Calculated properties

* ReO2⁻ formation by electron attachment to gas-phase ReO2Cl with loss of a neutral chlorine atom: CCSD(T)//ωB97X-D3(BJ) (remark: not checked against measurements; some of this molecule's thresholds have a large triples correction) thermodynamic threshold (T = 0 K) 2.30 eV
* gas-phase dissociative ionization e⁻ + NsBu2 → CH3CH2CHNCH(CH3)CH2CH3⁺ + CH3 + 2 e⁻, parent molecule: di-sec-butylaminyl radical: B2GP-PLYP-D3(BJ)//ωB97X-D3(BJ) (remark: not checked against measurements) thermodynamic threshold (T = 0 K) 9.07 eV